Computed values

greenockite (cadmium sulfide), ε = +2% along [0001], all other strain components zero by AM05 => lowest Γ-point phonon frequency excluding acoustic modes (imaginary reported as negative) 48.57 cm-1
YIrInGa4 in P4/mmm by SevenNet-0 (machine-learned potential) => bulk elastic modulus 87 GPa
tetragonal Ti2Ir3Ga in P4/mmm by revTPSS => density of states within about 0.2 eV of the Fermi energy 1.023 states/eV per atom
rhombohedral Cu4Ni2Sn3Sb3 in R32 by HSE => theoretical E_g 0.00 eV
cubic Ir2ZnGe in Fm-3m by HSEsol => density of states within about 0.2 eV of the Fermi energy 0.181 states/eV per atom, average Fermi velocity 5.368 10⁵ m/s
monoclinic KAgZn3SO3 in Cm by r²SCAN (remark: doubtful) => harmonic mean of the directional hole effective masses 0.743 m0
orthorhombic TiNbN2 in Pmma by GGA-PBEsol => density of states within about 0.2 eV of the Fermi energy 0.469 states/eV per atom, polycrystalline shear modulus in the Voigt-Reuss-Hill approximation 174.1 GPa, Young's modulus (Voigt–Reuss–Hill average) 441.8 GPa, Poisson's ratio (Hill) 0.269, longitudinal wave velocity of the polycrystalline aggregate 8.816 km s⁻¹, shear sound speed (polycrystalline) 4.957 km s⁻¹
tetragonal Sr2AuO4 in I4/mmm by LDA => lowest Γ-point phonon frequency excluding acoustic modes (imaginary reported as negative) 66.42 cm-1